Calculated properties

Crystal; Space group; Case; Functional; Remark; Calculated band gap Eg [eV]
Pd4Au4Bi; I4/mmm; (110) surface, 12.3 Å film; HSE06; -; 0.00
Zn₄Al₃; P6₃/m; -; r2SCAN; -; 0.00
Y2GeCl2; P-3m1; sheet, 2 layers; LDA; doubtful: the gap is so narrow that the bands may be crossed or inverted; 0.04
Ba₃Mg₂(101) slab; P4/mmm; 12.6 Å film; HSE06; -; 0.00